Relaxed structures from a DFT study of N on O's site next to N on O's site in HfO2 (Pca21); on the O site with 3 Hf at a mean 2.10 Å and the O site with 3 Hf at a mean 2.10 Å

They can include metastable forms, forms that only their symmetry keeps from distorting, and reference structures, such as a clean host or a free molecule. Many lattices were held, and may come from another functional. Learned potentials proposed many of the starting structures, and made any amorphous part.

A supercell with the defect (48 Hf, 2 N and 94 O atoms, charge +1, net moment 1 μB), relaxed in HSE06:
144
Lattice="-5.2461 -10.0602 5.0588 -5.2461 5.0301 -10.1176 5.2461 -5.0301 -10.1176" pbc="T T T"
Hf -0.072 -1.116 -17.824
O -1.402 -4.843 -16.399
O -1.408 0.001 -16.438
N 0.188 -2.323 -16.053
O -3.21 -2.835 -15.897
N 1.513 -2.651 -15.945
Hf -2.469 -6.228 -15.154
Hf -2.564 -1.102 -15.102
Hf 0.156 -4.108 -15.041
O -3.838 -5.207 -13.908
O -3.864 -0.168 -13.894
O -1.232 0.179 -13.92
O -1.254 -4.92 -13.823
O -1.869 -2.216 -13.459
O -4.527 -7.864 -13.404
O -1.907 -7.217 -13.356
O -4.507 -2.832 -13.387
O 0.676 -2.944 -13.257
Hf -2.792 -8.868 -12.642
Hf -0.172 -6.258 -12.559
Hf -5.427 -6.206 -12.649
Hf -2.797 -3.869 -12.626
Hf 2.45 -3.842 -12.618
Hf -0.169 -1.201 -12.642
Hf -2.789 1.199 -12.635
O -4.022 -10.126 -11.433
O -1.384 -9.844 -11.386
O -4.047 -5.21 -11.381
O 3.839 -4.847 -11.382
O -4.034 -0.194 -11.388
O -1.408 0.172 -11.395
O 1.222 -5.226 -11.345
O -1.415 -4.846 -11.343
O -5.977 -7.246 -10.876
O -3.324 2.173 -10.876
O -3.327 -7.855 -10.825
O -0.704 -7.202 -10.785
O -3.337 -2.852 -10.85
O 1.929 -2.86 -10.807
O -5.971 -2.183 -10.835
O -0.715 -2.175 -10.831
Hf -2.427 -11.157 -10.11
Hf -5.072 -8.881 -10.109
Hf 0.201 -8.889 -10.101
Hf -2.456 -6.194 -10.081
Hf 2.803 -6.198 -10.095
Hf -5.079 -3.858 -10.111
Hf 0.179 -3.854 -10.098
Hf -2.453 -1.175 -10.118
Hf -5.078 1.17 -10.139
O -3.858 -10.262 -8.86
O -1.218 -9.852 -8.852
O -6.464 -4.847 -8.865
O 4.024 -4.786 -8.869
O -3.845 -0.19 -8.855
O -1.23 0.194 -8.865
O -3.842 -5.209 -8.847
O 1.419 -5.221 -8.821
O -1.207 -4.834 -8.828
O -6.455 0.187 -8.841
O -4.485 2.203 -8.445
O -1.929 -12.222 -8.329
O -4.537 -7.887 -8.315
O 0.737 -7.882 -8.29
O -7.154 -7.195 -8.321
O -1.918 -7.19 -8.271
O 3.397 -7.199 -8.284
O -4.54 -2.858 -8.303
O 0.717 -2.858 -8.288
O -7.162 -2.173 -8.302
O -1.92 -2.167 -8.305
Hf -0.174 -11.223 -7.581
Hf -2.805 -8.883 -7.572
Hf 2.476 -8.877 -7.587
Hf -5.416 -6.196 -7.587
Hf -0.173 -6.201 -7.574
Hf -8.051 -3.866 -7.601
Hf -2.796 -3.855 -7.572
Hf 2.46 -3.862 -7.566
Hf -5.425 -1.188 -7.58
Hf -0.18 -1.167 -7.6
Hf -2.822 1.17 -7.63
O -4.032 -10.252 -6.329
O 1.221 -10.226 -6.323
O -1.405 -9.864 -6.328
O -9.278 -5.212 -6.343
O -4.034 -5.222 -6.321
O 1.184 -5.198 -6.298
O -6.652 -4.837 -6.334
O -1.418 -4.839 -6.308
O -4.002 -0.228 -6.318
O -1.439 0.223 -6.326
O -0.711 -12.22 -5.797
O -3.325 -7.895 -5.774
O -5.954 -7.208 -5.798
O -0.673 -7.197 -5.761
O -8.577 -2.854 -5.805
O -3.325 -2.875 -5.759
O 1.931 -2.889 -5.756
O -5.945 -2.159 -5.753
O -0.702 -2.152 -5.792
Hf 0.172 -13.895 -5.085
Hf -2.45 -11.225 -5.05
Hf -5.075 -8.888 -5.062
Hf -7.685 -6.211 -5.076
Hf -2.43 -1.188 -5.06
Hf 0.189 -8.885 -5.049
Hf -2.447 -6.207 -5.049
Hf -5.071 -3.862 -5.046
Hf 0.142 -3.833 -5.045
O -3.846 -10.245 -3.801
O -1.203 -9.864 -3.804
O -9.067 -5.19 -3.836
O -3.836 -5.229 -3.793
O -6.458 -4.858 -3.801
O -1.215 -4.855 -3.785
O -1.219 0.182 -3.796
O -3.808 -0.257 -3.746
O -4.546 -7.891 -3.253
O -7.156 -7.211 -3.279
O 0.708 -2.852 -3.252
O -1.901 -2.201 -3.267
O -1.926 -12.219 -3.242
O -1.917 -7.213 -3.245
O -4.549 -2.888 -3.216
Hf -2.811 -8.889 -2.523
Hf -5.429 -6.208 -2.533
Hf -0.195 -6.217 -2.508
Hf -2.797 -3.867 -2.524
Hf -0.181 -1.174 -2.526
O -4.048 -10.252 -1.272
O -1.421 -9.881 -1.268
O -4.039 -5.236 -1.255
O -1.422 -4.854 -1.258
O -3.364 -7.882 -0.724
O -6.06 -7.235 -0.742
O -3.324 -2.859 -0.713
O -0.713 -2.168 -0.727
Hf -2.459 -11.236 -0.002
Hf -5.091 -8.89 0.001
Hf -2.461 -6.21 0.013
O -3.845 -10.246 1.248
O -3.838 -5.216 1.269
O -4.549 -7.881 1.797
